[HSE] HfVO₄ (001) [P2₁], 14.9 Å film: total magnetic moment per atom = 0.17 Bohr magnetons per atom
[GGA-PBEsol] MnS₂ (001) [Pa3̄], 10.9 Å film: total magnetic moment per atom = 0.63 Bohr magnetons per atom
[GGA-PBE] LaMn₂Si₂ (101) [I4/mmm], 7.5 Å film: total magnetic moment per atom = 0.91 Bohr magnetons per atom
[r²SCAN] CeCu₂SiGe (100) [I4mm], 4.1 Å film (remark: doubtful: the cell isn't fully relaxed): total magnetic moment per atom = 0.21 Bohr magnetons per atom
[GGA-PBEsol] La₂Co₃ (110) [Cmce], 4.3 Å film: total magnetic moment per atom = 0.50 Bohr magnetons per atom
[GGA-PBEsol] Mn₂ZnAl (110) [P4/mmm], 3.8 Å film: total magnetic moment per atom = 1.68 Bohr magnetons per atom
[GGA-PBEsol] TiVO₄ [Cmmm]: total magnetic moment per atom = 0.17 Bohr magnetons per atom
[r²SCAN] Cr, (001) thin film, about 10 Å thick, with Mn for the outermost Cr (remark: doubtful): total magnetic moment per atom = 0.82 Bohr magnetons per atom